{"formula": "potassium antimonide", "sg": "P6_3/mmc", "case": "(0001) in-plane biaxial strain of -1%", "xc": "DFT (PBEsol)", "lowest zone-center optical phonon frequency (negative if imaginary) [1/cm]": 37.27}
{"formula": "SnGe2Si3N8", "sg": "Pm", "case": "at p = 15 GPa", "xc": "r2SCAN meta-GGA", "distance from Si to its farthest first-shell neighbor [Å]": 1.767, "ΔV/V [%]": -8.191}
{"formula": "Li2TaNbO6 (lithium tantalum niobium oxide)", "sg": "R-3", "case": "biaxially strained by +2% in the (0001) plane, cell otherwise fixed", "xc": "DFT (PBEsol)", "ΔE vs. the undeformed cell [meV atom⁻¹]": 7.144, "avg. in-plane stress (+ = tension) [GPa]": 5.785}
{"formula": "Y-V-Al compound YVAl6", "sg": "Cmmm", "case": "Amm2 chemical order, 80% hetero-pairs", "xc": "r2SCAN meta-GGA", "remark": "doubtful: it includes the strain energy of another functional's geometry", "energy difference ΔE with respect to the I4mm ordered configuration [meV atom⁻¹]": 32.99}
{"formula": "ZnSnO2 (zinc tin oxide)", "sg": "P4mm", "case": "at p = 3 GPa", "xc": "HSE06@PBE", "calculated band gap Eg [eV]": 1.73}
{"formula": "Nb2Ti3W3N8 (niobium titanium tungsten nitride)", "sg": "P3m1", "xc": "DFT (PBEsol)", "N(E) within ~0.4 eV of EF [states/eV per atom]": 0.344}
{"formula": "ThPd2Si2 (thorium palladium silicide)", "sg": "I4/mmm", "case": "(001) in-plane biaxial strain of +0.8%", "xc": "r2SCAN meta-GGA", "remark": "without LO-TO splitting", "highest Γ-point phonon frequency [1/cm]": 408}
{"formula": "AuTe2I", "sg": "Pmma", "case": "biaxially strained by +3% in the (010) plane, cell otherwise fixed", "xc": "r2SCAN meta-GGA", "remark": "doubtful", "N(E) within ~0.2 eV of EF [states/eV per atom]": 0.147}
{"formula": "Gd-Ni compound GdNi5", "sg": "P6/mmm", "case": "uniaxial strain ε = -1.5% along [11-20]", "xc": "TPSS", "N(E) within ~0.2 eV of EF [states/eV per atom]": 0.947, "spin polarization near EF [%]": -25.01, "maximum local spin moment [μB]": 6.684}
{"formula": "SnSiGe2", "sg": "P3m1", "case": "+2% biaxial strain in the (0001) plane", "xc": "DFT (PBE)", "calculated band gap Eg [eV]": 0.00}
{"formula": "SiPBr", "sg": "Ima2", "xc": "r2SCAN+D3(BJ)", "calculated direct gap Eg,dir [eV]": 1.465}
{"formula": "HgZn5S6 (mercury zinc sulfide)", "sg": "Pm", "xc": "r2SCAN meta-GGA", "directionally averaged hole effective mass (harmonic mean) [m_0]": 0.450}
{"formula": "Sc2GaN3 (scandium gallium nitride)", "sg": "I4/mmm", "xc": "PET-MAD-S 1.6 (machine-learned potential)", "lowest zone-center optical phonon frequency (negative if imaginary) [1/cm]": 46.91}
{"formula": "Al6PAs3Sb2", "sg": "P3m1", "xc": "MACE-MPA-0 (machine-learned potential)", "remark": "without LO-TO splitting", "highest Γ-point phonon frequency [1/cm]": 269}
{"formula": "V5Ag7O12", "sg": "C2", "xc": "PBE+U", "E_form [eV atom⁻¹]": -1.34}
{"formula": "anti-K2NiF4-type Ca4Bi2O", "case": "uniaxial strain ε = +3% along [001]", "xc": "DFT (PBEsol)", "remark": "without LO-TO splitting", "highest Γ-point phonon frequency [1/cm]": 324}